Simulation summary

When FRb$_3$S (space group Pm$\bar{3}$m, #221) is calculated with SevenNet-l3i5 (machine-learned potential), the formation energy is -1.59 eV/atom.
We ran MS-B86bl on C$_4$Si$_2$TiW (space group P3m1, #156) (P3m1 order with 30% unlike pairs) (remark: doubtful: it includes the strain energy of another functional's geometry) and found that its formation energy is 0.11 eV/atom.
We ran MACE-MPA-0 (machine-learned potential) on SnTe$_2$ (tin ditelluride) (space group P6$_3$mc, #186) (remark: doubtful: it includes the strain energy of another functional's geometry) and found that its formation energy is -0.13 eV/atom.
When C$_3$CrNb$_4$Ta (space group Cm, #8) is calculated with PBEsol, the formation energy is -0.46 eV/atom.
When NiPV$_6$ (space group P$\bar{3}$, #147) is calculated with r2SCAN+rVV10 (remark: doubtful: it includes the strain energy of another functional's geometry), the formation energy is -0.43 eV/atom.
We ran PET-OMat-S (machine-learned potential) on CoFe$_3$NiPd (space group P3m1, #156) and found that its formation energy is 0.02 eV/atom.
When CrSn$_2$ (space group I4/mcm, #140) is calculated with PBEsol, the formation energy is 0.07 eV/atom.
When Al5Sb4As (space group R-3m) is calculated with PBEsol, the formation energy is -0.02 eV/atom.
When CoFeNiV (space group Pmmm, #47) is calculated with SevenNet-l3i5 (machine-learned potential), the formation energy is -0.19 eV/atom.
We ran TM on AuIn$_4$Ni (space group P4/mmm, #123) and found that its formation energy is -0.16 eV/atom.
We ran SevenNet-l3i5 (machine-learned potential) on Au$_2$CuSn$_3$ (space group R$\bar{3}$c, #167) and found that its formation energy is -0.13 eV/atom.
We ran optB88-vdW on V2RhCo (space group P4/mmm) (remark: doubtful: it includes the strain energy of another functional's geometry) and found that its formation energy is -0.25 eV/atom.
When PbGe3S2Te2 (space group R-3m) is calculated with PBEsol, the formation energy is -0.23 eV/atom.
When In$_3$Pd$_4$Sn$_3$ (space group P$\bar{1}$, #2) is calculated with r2SCAN, the formation energy is -0.42 eV/atom.
We ran WC on Hf5AgIn4 (space group P4/mmm) (remark: doubtful: it includes the strain energy of another functional's geometry) and found that its formation energy is -0.20 eV/atom.
When Ca$_3$O$_4$Zn (space group Amm2, #38) is calculated with LDA (remark: doubtful: it includes the strain energy of another functional's geometry), the formation energy is -2.67 eV/atom.
We ran vdW-DF-cx on Co$_3$Rh$_2$ (space group I4/mmm, #139) (remark: doubtful: it includes the strain energy of another functional's geometry) and found that its formation energy is 0.07 eV/atom.
When CrTa$_2$Te$_6$ (space group C2/m, #12) is calculated with PBEsol (remark: doubtful: it includes the strain energy of another functional's geometry), the formation energy is -0.33 eV/atom.
As measured, Na2O (Fm-3m) has a formation enthalpy of -415.9 kJ/mol (298 K). When Na$_2$O (disodium oxide) (space group R$\bar{3}$m, #166) is calculated with r2SCAN, the formation energy is -1.26 eV/atom.
We ran HSE06 on CaO$_6$Pb$_2$Zr (space group F$\bar{4}$3m, #216) and found that its formation energy is -2.04 eV/atom.
We ran PBEsol on Ni$_5$Ta (space group P$\bar{6}$2m, #189) and found that its formation energy is -0.23 eV/atom.
We ran PBEsol on Al$_2$Ga$_3$P$_4$Sb (space group Imm2, #44) and found that its formation energy is -0.35 eV/atom.
We ran PBEsol on CMoSi$_2$WY$_2$ (space group Cm, #8) and found that its formation energy is -0.63 eV/atom.
When AlAsSSi (space group P3m1, #156) is calculated with mBEEF (remark: doubtful: it includes the strain energy of another functional's geometry), the formation energy is -0.59 eV/atom.
When C$_5$HfSi$_2$W$_2$ (space group R3m, #160) is calculated with optPBE-vdW, the formation energy is 0.18 eV/atom.
When Re3Cr2 (space group P4/mmm) is calculated with PBEsol, the formation energy is 0.10 eV/atom.
When Hf3Ga2 (space group P4/mbm) is calculated with LAK (remark: doubtful: it includes the strain energy of another functional's geometry), the formation energy is -0.48 eV/atom.
We ran RPA@r2SCAN on AlMgNbRu (space group F$\bar{4}$3m, #216) (remark: doubtful: it includes the strain energy of another functional's geometry) and found that its formation energy is -0.34 eV/atom.
When VAu2 (space group P6/mmm) is calculated with PBEsol (remark: not the ground state; doubtful), the formation energy is 0.10 eV/atom.
We ran HSE06 on Cl$_4$GeLi$_2$ (space group I4/mmm, #139) (remark: doubtful: it includes the strain energy of another functional's geometry) and found that its formation energy is -1.20 eV/atom.
We ran MACE-MPA-0 (machine-learned potential) on AuO$_2$Y (space group P6$_3$/mmc, #194) and found that its formation energy is -2.36 eV/atom.
When Mn$_4$Si$_3$SnSr$_2$ (space group Amm2, #38) is calculated with r2SCAN (remark: doubtful: it includes the strain energy of another functional's geometry), the formation energy is -0.27 eV/atom.